Calculated properties

Formula; Symmetry; Case; Method; Remark; Result
Sr₂CuZn; Amm2; -; r2SCAN; -; "λ_e-ph 0.277; electronic mean free path ℓ at 300 K 9.912 nm"
Cu₄SeO; P-43m; -; MACE-MPA-0+D3(BJ) (machine-learned potential); doubtful: the cell and its end members may not have kept one structure; mixing energy relative to Cu₂O and Cu₂Se in the Pn-3m structure 17.02 meV atom⁻¹
YMnCo₄; F-43m; -; SevenNet-0 (machine-learned potential); -; bulk modulus 111 GPa
HfSnSi₂CGe₃; Cm; -; r2SCAN; -; computed band gap E_g 0.00 eV
TiZrGe₂Si₂; F222; -; r2SCAN; -; "near-Fermi-level density of states (DOS, window half-width ≈ 0.2 eV) 0.341 states/eV per atom; direction-averaged ω_p 5.275 eV; mean ρ_0 × λ over crystal directions 13.18 10⁻¹⁶ Ω m²"
NbCdBr₄; C2/m; -; LAK; -; computed band gap E_g 0.00 eV
LiTaOsSi; F-43m; -; WC; -; average electron effective mass 0.33 m₀
CuAu₃I₄; P-43m; -; N12; -; "arithmetic mean of the Voigt and Reuss shear moduli 8.41 GPa; modulus of elasticity (Hill average) 23.50 GPa; highest Gamma-point phonon wavenumber of the calculated cell 118.8 1/cm; mixing energy relative to CuI and AuI in the F-43m structure 5.478 meV atom⁻¹; Poisson's ratio (Voigt–Reuss–Hill average) 0.397; polycrystalline longitudinal elastic wave velocity v_l 2.546 km/s"
Y₃Zn₂Al; P4/mmm; -; r2SCAN; -; "ρ 5.127 g/cm3; average distance from each atom to its closest neighbor 3.091 Å; unit-cell parameter a 3.559 Å; cell length c 10.85 Å; mean Al-site bond distance (CN = 8) 3.132 Å"
T′-La₂CuO₄; -; +2% biaxial strain parallel to (001); vdW-DF3-opt1; -; "near-Fermi-level density of states (DOS, window half-width ≈ 0.2 eV) 0.195 states/eV per atom; total energy per atom referenced to zero strain 10.66 meV atom⁻¹; mean in-plane stress (negative in compression) 6.165 GPa"
ordered Na₀.₅K₀.₅H; R3m; -; vdW-DF; -; enthalpy of formation -0.30 eV per atom
Mg4HfGeO8; F-43m; -; PBEsol; -; enthalpy of formation -2.71 eV per atom
Co2PdSn4; R-3m; +1.5% biaxial strain in the (0001) plane; PBEsol; -; frequency of the lowest Γ-point optical mode (negative values denote imaginary frequencies) 89.85 1/cm
Pb₂MnTeO₆; Fm-3m; -; r2SCAN; not the ground state; frequency of the lowest Γ-point optical mode (negative values denote imaginary frequencies) -142.6 1/cm
YHfAl; P4/nmm; -; optB88-vdW; -; near-Fermi-level density of states (DOS, window half-width ≈ 0.2 eV) 1.056 states/eV per atom
ordered Cd₀.₂₅Mg₀.₇₅O; Cmmm; -; BEEF-vdW; without LO-TO splitting; ω_max(Γ) 557 1/cm
IrPSe; P213; -; mBJ; -; hole effective mass (harmonic mean over directions) 0.548 m₀
wurtzite-derived Mg₂PN₃; -; -; PBEsol; -; "frequency of the lowest Γ-point optical mode (negative values denote imaginary frequencies) 229.9 1/cm; orientation-averaged phonon thermal conductivity at 300 K 25.31 W/m·K; isotropic average of the lattice thermal conductivity tensor at 300 K in the absence of isotopic disorder 25.94 W/m·K"
LiSn₂I₅; C2; -; HSE06; -; enthalpy of formation -0.78 eV per atom
BaMg2Sb2; I4/mmm; -; revTPSS; -; computed min. direct gap 0.756 eV
Sr₂CrO₂Cl₂; I4/mmm; -; r2SCAN+rVV10; not the ground state; average volume per atom 17.9 Å³/atom
Li₂AgAsS₄; I-42m; (100)-plane biaxial strain: +4.5%, cell clamped out of plane; PBEsol; without LO-TO splitting; ω_max(Γ) 365 1/cm
GaNbO₄; P2/c; -; LDA; -; computed band gap E_g 3.20 eV
Ge₂MgSe₂Te; Immm; -; r2SCAN+rVV10; -; average volume per atom 23.2 Å³/atom